Calculations on interstitial N in α-Al2O3 (R-3c) (net spin 0 μB at charge +3 and 1 μB at charge +2) with DFT-HSE06 (remark: the same atoms are lower as another defect) yield a mass-weighted displacement ΔQ between the charge states (+3/+2) of 3.94 amu^½ Å and a largest displacement of an atom between the charge states (+3/+2) of 0.56 Å.

With harmonic transition-state theory on RPBE//rev-vdW-DF2, we obtain for the reaction chd* → cyclo[CH2CHCHCHCHCH]* + H* on Ir(111) precovered with 1.9 (EtCp) per nm² (1.61 nm² cell, chd: 1,3-cyclohexadiene) (remark: may be too fast, as any rise to the separated fragments isn't counted) a log10 of the forward rate constant in s⁻¹ (200 °C) of 7.5, a log10 of the forward rate constant in s⁻¹ (300 °C) of 8.4 and a log10 of the forward rate constant in s⁻¹ (400 °C) of 9.1.

Calculations on a Ga atom (bonded to 4 O; to 5 O without the defect; 2.31 Å from the defect) at an O vacancy with one H 2.4 Å away (charge -1; as H on metal; the missing O was bonded to 3 Ga; the metals nearest to the vacant site are Ga at 1.4 Å, Zn at 2.0 Å, Ga at 2.3 Å, Zn at 3.0 Å and Ga at 3.2 Å) in amorphous In-Ga-Zn oxide (In:Ga:Zn = 1:2:1) with DFT-r2SCAN (remark: not checked against measurements; a learned potential made the glass; metals trap two of the electrons, and in HSE06 such forms are almost never as stable as charge +1; without the cell's charged background, about 0.2 eV higher per unit of positive charge; with the core hole its sign may differ) yield an initial-state Ga 1s binding-energy shift (relative to its element's mean in the defect-free film) of 0.10 eV and an initial-state Ga 1s binding-energy shift (relative to the same atom without the defect) of 0.20 eV.

Calculations on a nearest-neighbor Mg$_{\mathrm{Si}}$–Sc$_{\mathrm{Si}}$ pair in 4H-SiC (4H, charge state +1, S = 2, Si(h) and Si(k) sites, approx. Cs symmetry) with PBEsol on HSE06 geometries (remark: such values missed their lab check; the ground state is unsure; not a gapped ground state in this method; not corrected for spin contamination; values under 150 MHz may be the supercell's; D's sign means little) yield a zero-field splitting D (spin-spin part only) of -248 MHz and a size of the zero-field splitting E (spin-spin part only) of 78 MHz.

With r²SCAN+rVV10, we obtain for the band of the Mo-O stretch of O bonded to Hf and Mo (one mode per cell) at the reacting site before the step O-H* + O-MoO2Cl* → (O)2MoO2* + HCl (earlier: MoO2Cl2 binds at O-H and loses Cl as HCl) on hydroxylated monoclinic HfO2(001), with 7.6 bridging OH per nm² (1.1 nm² cell) (remark: such values missed their lab check in r2SCAN+rVV10) a harmonic wavenumber of 876 cm-1 and a harmonic wavenumber with D in place of H of 875 cm-1.

With DFT-r2SCAN, we obtain for the N$_{\mathrm{O}}$ defect in rhombohedral perovskite LaAlO$_3$ (total magnetic moment 0 μB for q = +3 and 1 μB for q = +2, metastable configuration at q = +2) (remark: it has rearranged away from the named sites; one charge is never the lowest (negative U); one vibration describes it poorly; such values missed their lab check) an effective phonon energy (charge +3, along the +3/+2 configuration coordinate) of 54 meV and an effective phonon energy (charge +2, along the +3/+2 configuration coordinate) of 35 meV.

Calculations on an ordered monolayer of the phosphonic acid C10H6F17O3P (R-PO(OH)2 → RPO3H* + ½ H2, R = 1H,1H,2H,2H-perfluorodecyl) on clean rhodium (111) surface (surface density 3.22 molecules per nm², 2 in each cell) with r²SCAN+rVV10 on rev-vdW-DF2 geometries (remark: this kind of calculation missed its lab check; such changes were mostly too negative) yield a change in work function on coating of -0.59 eV.

With HSE06 on r²SCAN+rVV10 geometries, we obtain for a bilayer of GaSe-type In2SSe (S-In-In-Se from the bottom) in AbbA CbbC stacking (stacking order: bottom → top, anions: uppercase) (remark: not checked against measurements) a valence band maximum relative to the vacuum above (at 0.19 of the way from Γ to K) of -6.211 eV, a share of the valence band maximum on layer 1 from the bottom of 61 %, a share of the valence band maximum on layer 2 from the bottom of 39 %, a conduction band minimum relative to the vacuum above (at Γ) of -4.193 eV, a share of the conduction band minimum on layer 1 from the bottom of 34 % and a share of the conduction band minimum on layer 2 from the bottom of 66 %.

With PBEsol on HSE06 geometries, we obtain for the Ir$_{\mathrm{Si}}$ defect in beta-Si$_3$N$_4$ (P6$_3$/m, no. 176) (charge -2, spin 1/2, about C1 symmetry, nucleus: Si with 4 N at 1.64 to 1.76 Å, 3.12 Å from the atom with the most spin) (remark: the ground state is unsure) a net spin on the atom (in its Voronoi cell) of 0.013 electrons.

Calculations on an O atom (bonded to 2 In and 1 Zn; to 3 In and 1 Zn without the defect; 2.10 Å from the defect) at interstitial H (charge -1; as a hydroxyl; nearest metals Zn at 2.6 Å, In at 2.7 Å, In at 3.0 Å, In at 3.1 Å and In at 3.1 Å) in amorphous multicomponent oxide with In, Ga and Zn cations in a mole ratio of 2:1:1 with LAK on r²SCAN geometries (remark: such values missed their lab check; a learned potential made the glass; metals trap two of the electrons, and in HSE06 such forms are almost never as stable as charge +1; includes a lasting rearrangement of the glass) yield a quadrupole coupling C_Q of ¹⁷O of 2.68 MHz.

Calculations on splitting of chemisorbed SiFI3 into adsorbed SiI3 and a fluorine adatom on Si-terminated Mo5Si3(110) with rev-vdW-DF2 (remark: this method missed its lab check; the path may rise further; only an estimate, as no saddle converged; further bonds break past the saddle) yield an activation barrier from the adsorbed reactant of 0.03 eV and an energy of the transition state relative to the gas-phase reactant of -0.78 eV.

With RPBE-D3(0) on r²SCAN+rVV10 geometries, we obtain for one Cl atom on a free-standing trigonal-prismatic (1H) MoS$_2$ monolayer with one upper-plane S atom exchanged for O (remark: barely checked against measurements) a binding energy (at its deepest site, against the free atom, positive if bound) of 0.86 eV, an energy relative to ½ Cl2 (at its deepest site) of 0.44 eV and an energy relative to an adatom on the pristine sheet (at its deepest site) of 0.00 eV.